Simulation summary

crystal; space group; case; theory; remark; ΔEf [eV]
tetragonal Cu3Al intermetallic; P4/mmm; neutral vacancy on the aluminum sublattice, 32-atom supercell, Al-rich conditions; PBE; -; 1.75
orthorhombic ordered Hf0.75Zr0.25O2; Amm2; neutral zirconium-on-hafnium antisite defect (site 2 of 2), 24-site supercell, all Δμ = 0 relative to the elemental phases; r2SCAN; doubtful: it includes the strain energy of another functional's geometry; 0.28
rhombohedral ordered Ge1.5Si1.5N4; R3; neutral vacancy on the nitrogen sublattice (next to 1 Ge and 2 Si), 28-site supercell, all Δμ = 0 relative to the elemental phases; PBE+D3(BJ); doubtful: it includes the strain energy of another functional's geometry; 4.22
trigonal Si3CGe2; P3m1; neutral germanium-on-silicon antisite defect (next to 1 C), 24-site supercell, all Δμ = 0 relative to the elemental phases; RPBE; doubtful: it includes the strain energy of another functional's geometry; 0.55
hexagonal TiSiC2; P6_3mc; neutral native carbon interstitial, 32-site supercell, all Δμ = 0 relative to the elemental phases; LDA; doubtful: it includes the strain energy of another functional's geometry; 1.25
hexagonal ordered MoS0.5Se1.5; P-6m2; neutral vacancy on the selenium sublattice (site 2 of 3), 36-site supercell, all Δμ = 0 relative to the elemental phases; r2SCAN+D3(BJ); -; 3.02
orthorhombic niobium tungsten molybdenum sulfide (NbWMo2S8); Pmm2; neutral tungsten-on-molybdenum antisite defect (site 2 of 2), 24-site supercell, all Δμ = 0 relative to the elemental phases; r2SCAN+rVV10; doubtful: it includes the strain energy of another functional's geometry; 0.25
WMoTe4; P-6m2; neutral W vacancy, 24-atom cell, from the pure elements; PET-MAD-S 1.6 (machine-learned potential); doubtful: it includes the strain energy of another functional's geometry; 2.14